First-principles data

## CH₃/Ru(101̄5), slab cell with a surface area of 1.35 nm²
optB88-vdW//rev-vdW-DF2 results
E_ads per adsorbate at 0.7 nm⁻² (average, negative = bound): -2.55 eV
E_ads per adsorbate at 3.0 nm⁻² (average, negative = bound): -2.48 eV
E_ads per adsorbate at 4.4 nm⁻² (average, negative = bound): -2.32 eV
E_ads per adsorbate at 5.9 nm⁻² (average, negative = bound): -2.25 eV
E_ads per adsorbate at 7.4 nm⁻² (average, negative = bound): -2.19 eV
E_ads per adsorbate at 8.9 nm⁻² (average, negative = bound): -2.08 eV